DFT results

BaSb2Ga2O7 (R32, rhombohedral) | SevenNet-0 (machine-learned potential) | volume per atom 18.7 Å³ per atom
BaIrO3 (P63mc), (10-10) surface, 9.9 Å film | HSEsol | calculated energy band gap 0.00 eV; vs lab value: bulk BaIrO3 (9R, C2/m): optical gap = 0.15 eV (single crystal, approximate, gap opening below the 180 K magnetic transition)
magnesium vanadium oxide MgV2O6 (C2/c, monoclinic) | LC-ωPBE | calculated max. energy gap near E_F 9.995 eV | calculated ε(lowest unoccupied) − ε(highest occupied) 9.995 eV
CuGaSn (R-3m), (11-20) surface, 10.7 Å film | GGA-PBEsol | surface formation energy 0.78 J/m^2
Ti-Ag-Al compound TiAgAl2 (P4mm, tetragonal), (110) surface, 10.5 Å film | MS-B86bl (remark: doubtful: it includes the strain energy of another functional's geometry) | surface formation energy 1.27 J/m^2
plutonium osmium silicide PuOs2Si2 (I4/mmm, tetragonal) | GGA-PBEsol | a-axis lattice constant 4.081 angstrom | c-axis length 9.840 angstrom | ρ 13.79 g/cc | mean NN distance 2.535 angstrom | closest atom–atom distance 2.385 angstrom
La2OS2(010) surface (Cmc21, orthorhombic), 15.3 Å film | HSE | IP 5.27 eV
Mg4TeS3 (Amm2, orthorhombic) | r²SCAN | electron effective mass m* 0.28 m0